First-principles data

With HSE, we obtain for neutral Mo on the Ni site (MoNi) in MoNi<sub>3</sub> [#194] (24-atom host supercell, Ni-rich regime) (remark: doubtful: it includes the strain energy of another functional's geometry) a formation enthalpy of -0.7 eV.
With HSE, we obtain for a 2D sheet of HfZrVS<sub>6</sub> an E<sub>vac</sub> − E<sub>VBM</sub> of 6.6 eV.
Calculations on substitutional S on the P site (SP) (site 3 of 4) in AlB<sub>3</sub>P<sub>4</sub> [#160] (site fraction 1/16) with AM05 (remark: doubtful: it includes the strain energy of another functional's geometry) yield a ΔE<sub>sub</sub> of -0.6 eV.
With r²SCAN, we obtain for the (101) surface of CoNi4 [I4/m] (8.8 Å film) an average nearest-neighbor distance of 2.389 Å, a film thickness measured between the outermost atomic centers of 7.989 Å and a minimum nearest-neighbour distance of 2.332 Å.
Calculations on the (0001) surface of MgMn<sub>2</sub>F<sub>6</sub> [#148] (10.1 Å thin film) with HSE yield an E<sub>vac</sub> − E<sub>VBM</sub> of 7.9 eV.
Calculations on the (110) surface of MgSc<sub>2</sub>Zn [#123] (7.0 Å thin film) with GGA-PBEsol yield a vacuum work function of 3.6 eV.
With GGA-PBEsol, we obtain for the (010) surface of Ba<sub>3</sub>Mg<sub>2</sub>As<sub>4</sub> [#12] (9.1 Å thin film) (remark: doubtful: the gap is so narrow that the bands may be crossed or inverted) a calculated band gap E<sub>g</sub> of 0.0 eV.
With HSE, we obtain for Sc substituting for Hf in HfNb2Mo [F-43m] (1 in 8) an electronic density of states near the Fermi level (within about 0.4 eV) of 1.172 states/eV per atom.